DFT results

Calculations on Au on Al's site in α-Al2O3 (R-3c) (charge +2, no free-carrier scattering, 1e20 defects/cm³) with PBEsol (partly with r2SCAN force constants) + T-matrix and Boltzmann transport (remark: the same calculation in r2SCAN missed its lab check on dopants that give free carriers) yield an average phonon-defect relaxation rate 1/τ at 2 THz, mass mismatch only of 6.2 ns⁻¹, an average phonon-defect relaxation rate 1/τ at 3 THz, mass mismatch only of 130 ns⁻¹, an average phonon-defect relaxation rate 1/τ at 4 THz, mass mismatch only of 460 ns⁻¹, an average phonon-defect relaxation rate 1/τ at 6 THz, mass mismatch only of 72 ns⁻¹, an average phonon-defect relaxation rate 1/τ at 8 THz, mass mismatch only of 66 ns⁻¹ and an average phonon-defect relaxation rate 1/τ at 12 THz, mass mismatch only of 39 ns⁻¹.